Computed values

| formula | space group | system | method | remark | result |
|---|---|---|---|---|---|
| LiAlTe2 | I-42d | (101) surface, against: water | band alignment in G0W0 (on r2SCAN's bands) | from the mean of two faces 0.9 eV apart; about 0.3 eV less on a face of like energy | height of the G0W0 conduction band minimum above the proton reduction level at pH 7 1.16 eV; min(HER margin, OER margin) at pH = 7 (G0W0, lowest-energy facet) 1.16 eV |
| Pb2K2Te3(010) surface | C2/c | - | band alignment in G0W0 (on r2SCAN's bands) | about 1.2 eV more on a face of like energy | height of the G0W0 conduction band minimum above the proton reduction level at pH 7 0.60 eV |